crystal	system	theory	remark	result
cleavage of the Ta–O bond by HBr in water for the TaO(OH)2-OTaO(OH)2 cluster model of Ta2O5	via initial addition of the incoming ligand to the metal, 1 M etchant as a preformed complex, 3 added explicit waters	ωB97M-V/SMD//B3LYP-D4	this method missed its lab check; the change with temperature is unreliable; the metal has fewer neighbors than in many solids, so may react far more easily than its film; the metal may hold too few waters; ωB97M-V's barriers on metals are below measured ones; forms with a further bridge, which can be much lower, were left out	Gibbs energy barrier at 80 °C (largest rise from the reactants or any minimum reached first, even off the path) 62.2 kJ/mol; log10 of the Eyring rate per bond in s⁻¹ (80 °C, 1 mol/L of preassociated etchant) 3.7
the aqueous cleavage of the Si-O bond of Si(CH3)2-O in the ring Si(CH3)2O(SiH2O)2 (a cluster model of a low-k organosilicate) by OH⁻	3 further explicit waters, etchant at 1 mol/L, associative path	ωB97M-V/SMD//B3LYP-D4	this method missed its lab check; the change with temperature is unreliable	Gibbs energy barrier at 80 °C (largest rise from the reactants or any minimum reached first) 69.1 kJ/mol; log10 of the Eyring rate per bond in s⁻¹ (80 °C, 1 mol/L of etchant) 2.6
Si–N bond-breaking reaction between OH⁻ and a cluster mimicking silicon nitride (Si(OH)3-NHSi(OH)3) under aqueous conditions	associative attack at 1 molar etchant, with 3 more water molecules included explicitly	ωB97M-V/SMD//B3LYP-D4	this method missed its lab check; the change with temperature is unreliable; ωB97M-V's Si-N barriers are far below those from measured etch rates	Gibbs energy barrier at 80 °C (largest rise from the reactants or any minimum reached first) 48.6 kJ/mol; log10 of the Eyring rate per bond in s⁻¹ (80 °C, 1 mol/L of etchant) 5.7
the aqueous cleavage of the Si-Br bond of SiH3-Br by water	3 further explicit waters, in pure water, associative path	ωB97M-V/SMD//B3LYP-D4	this method missed its lab check; the change with temperature is unreliable; rough, as its top isn't a saddle	Gibbs energy barrier at 80 °C (largest rise from the reactants or any minimum reached first) 27.2 kJ/mol; log10 of the Eyring rate per bond in s⁻¹ (80 °C, in pure water) 8.8; Gibbs energy barrier at 160 °C (largest rise from the reactants or any minimum reached first) 35.7 kJ/mol; log10 of the Eyring rate per bond in s⁻¹ (160 °C, in pure water) 8.6
aqueous-phase HF attack cleaving the Hf–N linkage of the Hf(OH)3-NHHf(OH)3 cluster representing an oxidized hafnium nitride surface	3 additional explicit H₂O, etchant at 1 mol L⁻¹, path starting with binding of the new group at the metal center	ωB97M-V/SMD//B3LYP-D4	this method missed its lab check; the change with temperature is unreliable; rough, as its top isn't a saddle; the metal has fewer neighbors than in many solids, so may react far more easily than its film; the metal may hold too few waters; ωB97M-V's barriers on metals are below measured ones; forms with a further bridge, which can be much lower, were left out	Gibbs energy barrier at 80 °C (largest rise from the reactants or any minimum reached first) 45.1 kJ/mol; log10 of the Eyring rate per bond in s⁻¹ (80 °C, 1 mol/L of etchant) 6.2
aqueous oxidation of the Si-Si bond of SiH3-SiH3 (a cluster model of silicon) by H2O2 with F⁻	extra explicit H2O: 3, etchant: 1 M and preassociated, oxidation: multistep	ωB97M-V/SMD//B3LYP-D4	this method missed its lab check; the change with temperature is unreliable	Gibbs energy barrier at 80 °C (largest rise from the reactants or any minimum reached first) 110.3 kJ/mol; log10 of the Eyring rate per bond in s⁻¹ (80 °C, 1 mol/L of preassociated etchant) -3.4
splitting of Ge(OH)3-OGe(OH)3 (model cluster for GeO2) at its Ge–O bond by the HF2⁻ anion together with the NH4⁺ cation in aqueous medium	associative reaction path, 1 M etchant as a preformed complex, 3 added explicit waters	ωB97M-V/SMD//B3LYP-D4	this method missed its lab check; the change with temperature is unreliable	Gibbs energy barrier at 80 °C (largest rise from the reactants or any minimum reached first) 33.4 kJ/mol; log10 of the Eyring rate per bond in s⁻¹ (80 °C, 1 mol/L of preassociated etchant) 7.9
reaction of the OH⁻ ion with Ge(SiH3)F2-H (a cluster model of SiGe) in water that breaks the Ge-H bond	associative attack at 1 molar etchant, with 3 more water molecules included explicitly	ωB97M-V/SMD//B3LYP-D4	this method missed its lab check; the change with temperature is unreliable; rough, as its top isn't a saddle; ωB97M-V's barriers for Ge and SiGe are far above those from measured etch rates	Gibbs energy barrier at 80 °C (largest rise from the reactants or any minimum reached first) 131.0 kJ/mol; log10 of the Eyring rate per bond in s⁻¹ (80 °C, 1 mol/L of etchant) -6.5
Si–C bond-breaking reaction of Si(CH2SiH3)(OH)2-CH2SiH3 (a cluster modeling SiC or SiCO) with OH⁻ in water	associative attack at 1 molar etchant, with 3 more water molecules included explicitly	ωB97M-V/SMD//B3LYP-D4	this method missed its lab check; the change with temperature is unreliable	Gibbs energy barrier at 80 °C (largest rise from the reactants or any minimum reached first) 113.1 kJ/mol; log10 of the Eyring rate per bond in s⁻¹ (80 °C, 1 mol/L of etchant) -3.9
aqueous cleavage of the Si-O bond of SiF3-OSi(OH)3 (a cluster model of SiO2) by water (helped by NH4⁺)	associative attack at 1 molar etchant, with 3 more water molecules included explicitly	ωB97M-V/SMD//B3LYP-D4	this method missed its lab check; the change with temperature is unreliable	Gibbs energy barrier at 80 °C (largest rise from the reactants or any minimum reached first) 52.0 kJ/mol; log10 of the Eyring rate per bond in s⁻¹ (80 °C, 1 mol/L of etchant) 5.2
aqueous-phase acidic hydrolysis of the silicon–nitrogen bond by H3O⁺ in silicon nitride modeled as the Si(OH)3-NHSi(OH)3 cluster	associative attack at 1 molar etchant, with 3 more water molecules included explicitly	ωB97M-V/SMD//B3LYP-D4	this method missed its lab check; the change with temperature is unreliable; ωB97M-V's Si-N barriers are far below those from measured etch rates	Gibbs energy barrier at 80 °C (largest rise from the reactants or any minimum reached first) 49.8 kJ/mol; log10 of the Eyring rate per bond in s⁻¹ (80 °C, 1 mol/L of etchant) 5.5; Gibbs energy barrier at 160 °C (largest rise from the reactants or any minimum reached first) 66.7 kJ/mol; log10 of the Eyring rate per bond in s⁻¹ (160 °C, 1 mol/L of etchant) 4.9
the aqueous oxidation of the Ge-H bond of GeH(GeH3)(OH)-H (a cluster model of germanium) by H2O2	3 further explicit waters, etchant at 1 mol/L, one-step oxidation	ωB97M-V/SMD//B3LYP-D4	this method missed its lab check; the change with temperature is unreliable; B3LYP-D4 and ωB97M-V disagree, so the saddle may be misplaced; probably too high, as this functional overestimates saddles with a long O-O bond; ωB97M-V's barriers for Ge and SiGe are far above those from measured etch rates	Gibbs energy barrier at 80 °C (largest rise from the reactants or any minimum reached first) 169.6 kJ/mol; log10 of the Eyring rate per bond in s⁻¹ (80 °C, 1 mol/L of etchant) -12.2
the aqueous oxidation of the Ge-H bond of Ge(OH)3-H by HO2⁻	3 further explicit waters, etchant at 1 mol/L, multistep oxidation	ωB97M-V/SMD//B3LYP-D4	this method missed its lab check; the change with temperature is unreliable; probably too high, as this functional overestimates saddles with a long O-O bond; ωB97M-V's barriers for Ge and SiGe are far above those from measured etch rates	Gibbs energy barrier at 80 °C (largest rise from the reactants or any minimum reached first) 103.6 kJ/mol; log10 of the Eyring rate per bond in s⁻¹ (80 °C, 1 mol/L of etchant) -2.5
F⁻-induced Ga–O bond scission in the Ga2O3 model cluster GaF2(H2O)-OGa(OH)2(H2O) in water	3 additional explicit H₂O, etchant at 1 mol L⁻¹, path starting with binding of the new group at the metal center	ωB97M-V/SMD//B3LYP-D4	this method missed its lab check; the change with temperature is unreliable; the metal has fewer neighbors than in many solids, so may react far more easily than its film; the metal may hold too few waters; ωB97M-V's barriers on metals are below measured ones; forms with a further bridge, which can be much lower, were left out	Gibbs energy barrier at 80 °C (largest rise from the reactants or any minimum reached first) 31.7 kJ/mol; log10 of the Eyring rate per bond in s⁻¹ (80 °C, 1 mol/L of etchant) 8.2
hydrolysis of the Si–N bond in the silicon nitride cluster model Si(NHSiH3)F2-NHSiH3 by water in aqueous solution	associative mechanism, in pure water, 3 extra water molecules treated explicitly	ωB97M-V/SMD//B3LYP-D4	this method missed its lab check; the change with temperature is unreliable; ωB97M-V's Si-N barriers are far below those from measured etch rates	Gibbs energy barrier at 80 °C (largest rise from the reactants or any minimum reached first) 43.8 kJ/mol; log10 of the Eyring rate per bond in s⁻¹ (80 °C, in pure water) 6.4; Gibbs energy barrier at 160 °C (largest rise from the reactants or any minimum reached first) 59.1 kJ/mol; log10 of the Eyring rate per bond in s⁻¹ (160 °C, in pure water) 5.8
reaction Si(OSiH3)2(OH)-OSiH3 + HO2⁻ (aq, Si-O cleavage, anion O-O bond kept, SiO2 cluster model)	associative attack at 1 molar etchant, with 3 more water molecules included explicitly	ωB97M-V/SMD//B3LYP-D4	this method missed its lab check; the change with temperature is unreliable	Gibbs energy barrier at 80 °C (largest rise from the reactants or any minimum reached first) 67.7 kJ/mol; log10 of the Eyring rate per bond in s⁻¹ (80 °C, 1 mol/L of etchant) 2.9